rutile stannic oxide (space group #136), N dopant on an O site (N<sub>O</sub>), total magnetic moment 1 μB for q = +4 and 2 μB for q = +3, metastable configuration at q = +3
functional: HSE06
remark: it has rearranged away from the named sites; the same atoms are lower as another defect; one charge is never the lowest (negative U); from an extrapolated curve; such values missed their lab check
Franck–Condon shift d<sub>FC</sub> in charge state +3, from the geometry of charge state +4: 0.66 eV
Huang–Rhys factor on the q = +3 potential energy surface, starting from the q = +4 structure: 26

quartz (silicon dioxide) (space group #154), F interstitial (F<sub>i</sub>), total spin moment of 1 μB in the 0 charge state and 0 μB in the -1 charge state
functional: DD-r2SCAN
remark: such values missed their lab check
Franck–Condon shift d<sub>FC</sub> in charge state 0, from the geometry of charge state -1: 1.94 eV
Huang–Rhys factor on the q = 0 potential energy surface, starting from the q = -1 structure: 73
effective vibrational quantum ħΩ at charge 0 along the generalized coordinate Q between charge states 0 and -1: 23 meV
Franck–Condon shift d<sub>FC</sub> in charge state -1, from the geometry of charge state 0: 2.67 eV
Huang–Rhys factor on the q = -1 potential energy surface, starting from the q = 0 structure: 59
effective vibrational quantum ħΩ at charge -1 along the generalized coordinate Q between charge states 0 and -1: 42 meV

cubic Y2O3 (space group Ia-3), N on O's site, net spin 2 μB at charge +3 and 1 μB at charge +2
functional: DD-r2SCAN
remark: it has rearranged away from the named sites; one charge is never the lowest (negative U); such values missed their lab check
Franck–Condon shift d<sub>FC</sub> in charge state +3, from the geometry of charge state +2: 1.40 eV
Huang–Rhys factor on the q = +3 potential energy surface, starting from the q = +2 structure: 32
effective vibrational quantum ħΩ at charge +3 along the generalized coordinate Q between charge states +3 and +2: 40 meV
Franck–Condon shift d<sub>FC</sub> in charge state +2, from the geometry of charge state +3: 1.39 eV
Huang–Rhys factor on the q = +2 potential energy surface, starting from the q = +3 structure: 33
effective vibrational quantum ħΩ at charge +2 along the generalized coordinate Q between charge states +3 and +2: 38 meV

4H-SiC (space group P63mc), S on C's site next to a vacancy of Si, on the hexagonal site of C and the quasi-cubic site of Si, net spin 2 μB at charge 0 and 1 μB at charge -1
functional: HISS
remark: the spin is unsure; such values missed their lab check
Franck–Condon shift d<sub>FC</sub> in charge state 0, from the geometry of charge state -1: 0.45 eV
Huang–Rhys factor on the q = 0 potential energy surface, starting from the q = -1 structure: 6.2
effective vibrational quantum ħΩ at charge 0 along the generalized coordinate Q between charge states 0 and -1: 67 meV
Franck–Condon shift d<sub>FC</sub> in charge state -1, from the geometry of charge state 0: 0.45 eV
Huang–Rhys factor on the q = -1 potential energy surface, starting from the q = 0 structure: 6.0
effective vibrational quantum ħΩ at charge -1 along the generalized coordinate Q between charge states 0 and -1: 69 meV

BN (space group F-43m), N on B's site, net spin 0 μB at charge 0 and 1 μB at charge -1
functional: HSE06
remark: a lower electronic state was found; from an extrapolated curve; such values missed their lab check
Franck–Condon shift d<sub>FC</sub> in charge state -1, from the geometry of charge state 0: 2.34 eV
Huang–Rhys factor on the q = -1 potential energy surface, starting from the q = 0 structure: 29

monoclinic zirconium dioxide, As dopant on an O site (As<sub>O</sub>), O site with 3 Zr ligands, mean bond length 2.09 Å, net spin moment 1 μB when the charge is +6 and 0 μB when it is +5, metastable geometry at charge +5
functional: DD-r2SCAN
remark: it has rearranged away from the named sites; one charge is never the lowest (negative U); an unsure charge correction; such values missed their lab check
Franck–Condon shift d<sub>FC</sub> in charge state +6, from the geometry of charge state +5: 1.35 eV
Huang–Rhys factor on the q = +6 potential energy surface, starting from the q = +5 structure: 42
effective vibrational quantum ħΩ at charge +6 along the generalized coordinate Q between charge states +6 and +5: 28 meV
Franck–Condon shift d<sub>FC</sub> in charge state +5, from the geometry of charge state +6: 1.63 eV
Huang–Rhys factor on the q = +5 potential energy surface, starting from the q = +6 structure: 49
effective vibrational quantum ħΩ at charge +5 along the generalized coordinate Q between charge states +6 and +5: 30 meV

monoclinic HfO2 (space group P21/c), Ba on Hf's site next to Ta on Hf's site, net spin 0 μB at charge -1 and 1 μB at charge -2
functional: HSE06
remark: such values missed their lab check
Franck–Condon shift d<sub>FC</sub> in charge state -1, from the geometry of charge state -2: 0.95 eV
Huang–Rhys factor on the q = -1 potential energy surface, starting from the q = -2 structure: 24
effective vibrational quantum ħΩ at charge -1 along the generalized coordinate Q between charge states -1 and -2: 32 meV
Franck–Condon shift d<sub>FC</sub> in charge state -2, from the geometry of charge state -1: 0.89 eV
Huang–Rhys factor on the q = -2 potential energy surface, starting from the q = -1 structure: 23
effective vibrational quantum ħΩ at charge -2 along the generalized coordinate Q between charge states -1 and -2: 31 meV

gallium(III) nitride, N-H pair (N<sub>i</sub>–H<sub>i</sub>), total spin moment of 1 μB in the +1 charge state and 0 μB in the 0 charge state
functional: HISS
remark: such values missed their lab check
Franck–Condon shift d<sub>FC</sub> in charge state +1, from the geometry of charge state 0: 0.99 eV
Huang–Rhys factor on the q = +1 potential energy surface, starting from the q = 0 structure: 23
effective vibrational quantum ħΩ at charge +1 along the generalized coordinate Q between charge states +1 and 0: 40 meV
Franck–Condon shift d<sub>FC</sub> in charge state 0, from the geometry of charge state +1: 0.86 eV
Huang–Rhys factor on the q = 0 potential energy surface, starting from the q = +1 structure: 19
effective vibrational quantum ħΩ at charge 0 along the generalized coordinate Q between charge states +1 and 0: 40 meV

wurtzite AlN (space group P63mc), Cl on N's site, net spin 0 μB at charge +2 and 1 μB at charge +1
functional: HSE06
remark: such values missed their lab check
Franck–Condon shift d<sub>FC</sub> in charge state +2, from the geometry of charge state +1: 1.37 eV
Huang–Rhys factor on the q = +2 potential energy surface, starting from the q = +1 structure: 24
effective vibrational quantum ħΩ at charge +2 along the generalized coordinate Q between charge states +2 and +1: 52 meV
effective vibrational quantum ħΩ at charge +1 along the generalized coordinate Q between charge states +2 and +1: 55 meV
emission linewidth at 0 K for hole capture by the +1 charge state: 0.68 eV

sapphire (aluminum oxide), Mg dopant on an Al site (Mg<sub>Al</sub>), total spin moment of 2 μB in the +1 charge state and 1 μB in the 0 charge state
functional: DD-r2SCAN
remark: from an extrapolated curve; such values missed their lab check
Franck–Condon shift d<sub>FC</sub> in charge state +1, from the geometry of charge state 0: 1.60 eV
Huang–Rhys factor on the q = +1 potential energy surface, starting from the q = 0 structure: 26